Calculated properties

Within HSE06 on r²SCAN+rVV10 geometries, ZrO2 (polar orthorhombic, No. 29) doped with Si and Ce on 6.25% and 6.25% of the cation sites respectively (zero external stress, single Zr28Si2Ce2O64 SQS cell, concerted ferroelectric switching via tetragonal geometry) (remark: not checked against measurements; the reversed state isn't stable) is found to have a barrier height to the tetragonal (t) phase of 2.8 meV per formula unit.
polar orthorhombic (Pca21) HfO2 with Pr on 12.5% of the cation sites and compensating vacancies on 3.12% of the O sites (stress-free, one quasi-random Hf28Pr4O62 cell, uniform polarization reversal through the tetragonal structure) was studied in r²SCAN+rVV10 (remark: not checked against measurements; the polar phase is strongly distorted; the tetragonal structure is distorted; the reversed state isn't stable), where its barrier height to the tetragonal (t) phase equals 22.0 meV per formula unit.
Within r²SCAN+rVV10, orthorhombic Pca2_1 Hf0.5Zr0.5O2 with La and Gd on 6.25% and 6.25% of the cation sites and compensating V_O on 3.12% of the O sites (zero external stress, single Hf14Zr14La2Gd2O62 SQS cell, concerted ferroelectric switching via tetragonal geometry) (remark: not checked against measurements; the tetragonal structure is distorted; the reversed state isn't stable) is found to have a barrier height to the tetragonal (t) phase of 22.7 meV per formula unit.
Within r²SCAN+rVV10, ZrO2 (polar orthorhombic Pca2₁) doped with Ga on 6.25% of the cation sublattice and charge-balanced by vacancies on 1.56% of O sites ((111) epitaxial film, biaxial strain of +3%, alloy modelled by one Zr30Ga2O63 SQS, spatially uniform switching via a tetragonal structure) (remark: not checked against measurements; the polar phase is strongly distorted; the tetragonal structure is distorted; the reversed state isn't stable) is found to have a barrier height to the tetragonal (t) phase of 9.2 meV per formula unit.
Within r²SCAN+rVV10, polar orthorhombic (Pca21) ZrO2 with Al on 12.5% of the cation sites and compensating vacancies on 3.12% of the O sites ((001) film at -2% biaxial strain, one quasi-random Zr28Al4O62 cell, uniform polarization reversal through the tetragonal structure) (remark: not checked against measurements; the polar phase is strongly distorted; the reversed state isn't stable) is found to have a barrier height to the tetragonal (t) phase of 9.9 meV per formula unit.
polar orthorhombic (Pca21) ZrO2 with Gd on 12.5% of the cation sites and compensating vacancies on 3.12% of the O sites ((111) film at 0% biaxial strain, one quasi-random Zr28Gd4O62 cell, uniform polarization reversal through the tetragonal structure) was studied in HSE06 on r²SCAN+rVV10 geometries (remark: not checked against measurements; a more distorted form of the stress-free polar phase is lower; the reversed state isn't stable), where its barrier height to the tetragonal (t) phase equals 7.1 meV per formula unit.